cubic Sn4Pd5Ag3Zr4 (P-43m, #215); DFT-r2SCAN (remark: doubtful: the cell and its end members may not have kept one structure); formation energy referenced to the Fm-3m phases of ZrPd2Sn and ZrAg2Sn -31.75 meV/atom